cubic Ni₆FeMn in Fm3̄m, cubic by PET-OMat-S (machine-learned potential) → enthalpy of formation -0.11 eV per atom
Al2AsSb in P3m1 by DFT-PBE → calculated electronic band gap 0.26 eV
Ta4Se5S3, sheet by DFT-PBE (remark: doubtful: it includes the strain energy of another functional's geometry) → enthalpy of formation -0.91 eV per atom
ZrHf, slab model of the (112̄0) surface, ca. 10 Å thick, outermost hafnium exchanged for iron by DFT-PBE → density of states N(E) averaged over approximately EF ± 0.2 eV 1.113 states/eV per atom, spin polarisation of the electronic states near the Fermi level 1.92 %, largest atomic spin magnetic moment 1.205 μ_B
orthorhombic Ti₃CN₂(010) surface in Cmmm, orthorhombic, 6.4 Å thick by DFT-r2SCAN → density of states N(E) averaged over approximately EF ± 0.2 eV 0.272 states/eV per atom
A15 PtMo₃ in Pm3̄n, cubic, neutral vacancy on the molybdenum sublattice (V_Mo), 32-atom host supercell by DFT-PBEsol → density of states N(E) averaged over approximately EF ± 0.4 eV 0.986 states/eV per atom
GaIn₃Se₃Te, free-standing 2D crystal by DFT-r2SCAN (remark: doubtful) → electron affinity χ 3.90 eV
TaNbN2 in P-3m1, (10-10) surface, 7.5 Å film by PET-OMAD-S (machine-learned potential) → surface energy per unit area 2.01 J m-2